Simulation summary

According to rev-vdW-DF2, an ordered monolayer of the thiol C12H10S (R-SH → RS* + ½ H2, R = biphenyl-4-yl) on clean Cu(100) (areal density 3.94 nm⁻², 2-molecule supercell) (remark: this kind of calculation missed its lab check; without the metal adatoms that real thiolates bind; such tilts were far too large) has a tail tilt ⟨θ⟩ from the surface normal of 17.5 °.